First-principles data

At the rev-vdW-DF2 level, ordered W0.5Mo0.5SeTe (P-6m2, No. 187) (uniaxial [11-20] strain of +1%) shows an energy relative to the unstrained cell of 0.991 meV/atom and a uniaxial stress, positive in tension of 1.416 GPa.
At the PBEsol+D3 level, ordered BaS0.5Te0.5 (R-3m, No. 166) (-1.5% isotropic strain within the (0001) plane) shows an energy relative to the unstrained cell of 3.060 meV/atom and a mean in-plane stress, positive in tension of -0.879 GPa.
According to DFT (PBEsol), the cerium yttrium cobalt boride CeYCo6B4 (P6/mmm, No. 191) (+3% (0001) biaxial strain, out-of-plane dimension fixed) (remark: doubtful) has an energy relative to the unstrained cell of 28.56 meV/atom.
According to DFT (PBEsol), Sr2ZnWO6 (strontium zinc tungstate) (P21/c, No. 14) (uniaxial [010] strain of +1.5%) has an energy relative to the unstrained cell of 1.188 meV/atom and a uniaxial stress, positive in tension of 2.155 GPa.
At the PET-MAD-S 1.6 (machine-learned potential) level, ordered Ta0.5Nb0.5Al3 (C2/m, No. 12) (+3.6% (001) biaxial strain, out-of-plane dimension fixed) shows an energy relative to the unstrained cell of 35.73 meV/atom and a mean in-plane stress, positive in tension of 9.382 GPa.
According to PET-MAD-S 1.6+D3(BJ) (machine-learned potential), Al3AsSb2 (P3m1, No. 156) (sheared by +1.5% between the [0001] and [1-100] axes) has an energy relative to the unstrained cell of 0.444 meV/atom and a shear stress of 0.390 GPa.
According to MACE-MPA-0 (machine-learned potential), LaSO (Cmce, No. 64) (uniaxial [100] strain of -1.5%) has an energy relative to the unstrained cell of 1.182 meV/atom and a uniaxial stress, positive in tension of -1.269 GPa.
At the PET-OMat-S (machine-learned potential) level, ε-FeSi-type nickel monosilicide (uniaxial [001] strain of +2%) shows an energy relative to the unstrained cell of 1.166 meV/atom and a uniaxial stress, positive in tension of 1.489 GPa.
According to DFT (PBE), hexagonal caesium magnesium chloride (P63/mmc, No. 194) (+1% isotropic strain within the (0001) plane) has an energy relative to the unstrained cell of 0.309 meV/atom and a mean in-plane stress, positive in tension of 0.283 GPa.
At the MACE-MPA-0+D3(BJ) (machine-learned potential) level, Mg3H4O5 (P-3m1, No. 164) (uniaxial [1-100] strain of +1.6%) shows an energy relative to the unstrained cell of 1.189 meV/atom and a uniaxial stress, positive in tension of 2.825 GPa.
According to PET-OMat-S (machine-learned potential), Cu (copper) (uniaxial [110] strain of +1.6%) has an energy relative to the unstrained cell of 1.162 meV/atom and a uniaxial stress, positive in tension of 1.865 GPa.
At the DFT (PBE) level, the tantalum niobium vanadium nitride TaNbVN3 (P3m1, No. 156) (+3.6% (0001) biaxial strain, out-of-plane dimension fixed) shows an energy relative to the unstrained cell of 58.28 meV/atom and a mean in-plane stress, positive in tension of 23.49 GPa.
According to DFT (PBE), CuAu-ordered Ga0.5Al0.5As (P-4m2, No. 115) (+1% isotropic strain within the (001) plane) has an energy relative to the unstrained cell of 1.477 meV/atom and a mean in-plane stress, positive in tension of 1.033 GPa.
At the DFT (PBEsol) level, Hf2SiN4 (Fd-3m, No. 227) (+3% isotropic strain within the (111) plane) shows an energy relative to the unstrained cell of 28.95 meV/atom and a mean in-plane stress, positive in tension of 13.35 GPa.
According to DFT (PBE), cubic perovskite strontium titanium trioxide (+3% (001) biaxial strain, out-of-plane dimension fixed) has an energy relative to the unstrained cell of 25.71 meV/atom and a mean in-plane stress, positive in tension of 10.25 GPa.
At the DFT (r2SCAN) level, Pb6SeTe5 (P-3m1, No. 164) (uniaxial [11-20] strain of -2%) shows an energy relative to the unstrained cell of 2.165 meV/atom and a uniaxial stress, positive in tension of -1.014 GPa.
According to MACE-MPA-0 (machine-learned potential), ordered HfSn0.5Ge0.5O4 (Cmmm, No. 65) (+1% (001) biaxial strain, out-of-plane dimension fixed) has an energy relative to the unstrained cell of 2.840 meV/atom and a mean in-plane stress, positive in tension of 3.724 GPa.
According to PET-OMat-S (machine-learned potential), ordered PtNiGe0.5Si1.5 (Pm, No. 6) (uniaxial [100] strain of +1.5%) has an energy relative to the unstrained cell of 1.034 meV/atom and a uniaxial stress, positive in tension of 1.592 GPa.
According to PET-MAD-S 1.6+D3(BJ) (machine-learned potential), ordered Ti0.5Zr0.5S2 (P3m1, No. 156) ([11-20] axis strained by +1.5%, remaining dimensions unchanged) has an energy relative to the unstrained cell of 1.893 meV/atom and a uniaxial stress, positive in tension of 1.910 GPa.
At the MACE-MPA-0 (machine-learned potential) level, δ′-niobium(III) nitride (P63/mmc, No. 194) (+0.8% isotropic strain within the (0001) plane) shows an energy relative to the unstrained cell of 2.304 meV/atom and a mean in-plane stress, positive in tension of 4.241 GPa.
According to PET-OMat-S (machine-learned potential), MoCrSb4 (P2/m) (-1.5% biaxial strain in the (001) plane) has an energy relative to the unstrained cell of 4.346 meV/atom and a mean in-plane stress, positive in tension of -2.052 GPa.
According to EAM (force field), intermetallic Fe6CoPt (P4/mmm, No. 123) (uniaxial [110] strain of -3.6%) has an energy relative to the unstrained cell of 5.998 meV/atom and a uniaxial stress, positive in tension of -4.454 GPa.
At the DFT (r2SCAN) level, K2PdCl4 (potassium chloropalladite) (P4/mmm, No. 123) (+0.75% isotropic strain within the (001) plane) shows an energy relative to the unstrained cell of 0.153 meV/atom and a mean in-plane stress, positive in tension of 0.245 GPa.
According to DFT (r2SCAN), ordered In0.5GaAl0.5O3 (R3, No. 146) ([1-100] axis strained by +1%, remaining dimensions unchanged) has an energy relative to the unstrained cell of 1.171 meV/atom and a uniaxial stress, positive in tension of 3.908 GPa.
According to rev-vdW-DF2, the hafnium tin oxide HfSnO4 (Cmmm, No. 65) (uniaxial [100] strain of +1%) has an energy relative to the unstrained cell of 1.211 meV/atom and a uniaxial stress, positive in tension of 3.064 GPa.
According to DFT-LDA, ordered KTa0.5Nb0.5O3 (R3m, No. 160) (-1.5% isotropic strain within the (0001) plane) has an energy relative to the unstrained cell of 6.348 meV/atom and a mean in-plane stress, positive in tension of -5.486 GPa.
According to MACE-MPA-0 (machine-learned potential), intermetallic RuCoAl2 (P4/mmm, No. 123) (sheared by +6.75% between the [110] and [001] axes) has an energy relative to the unstrained cell of 21.41 meV/atom and a shear stress of 8.087 GPa.
According to MACE-MPA-0 (machine-learned potential), the iron nickel boride FeNiB2 (Amm2, No. 38) (-1.2% isotropic strain within the (001) plane) has an energy relative to the unstrained cell of 2.790 meV/atom and a mean in-plane stress, positive in tension of -4.851 GPa.
According to DFT (r2SCAN), the titanium molybdenum silicide Ti3MoSi4 (Pmmm, No. 47) (-2.25% isotropic strain within the (010) plane) (remark: doubtful) has an energy relative to the unstrained cell of 14.88 meV/atom.
At the PET-OMat-S (machine-learned potential) level, Au (gold) (uniaxial [001] strain of +0.8%) shows an energy relative to the unstrained cell of 0.026 meV/atom and a uniaxial stress, positive in tension of 0.065 GPa.
According to GFN1-xTB (tight binding), SnGeSi4 (P3m1, No. 156) (uniaxial [1-100] strain of -0.75%) has an energy relative to the unstrained cell of 0.358 meV/atom and a uniaxial stress, positive in tension of -0.643 GPa.
At the DFT (PBE) level, an ultrathin sheet of WS2 (tungsten(IV) sulfide) (+2% equibiaxial in-plane strain) shows an energy relative to the unstrained cell of 12.10 meV/atom and a mean in-plane stress, positive in tension of 3.268 N/m.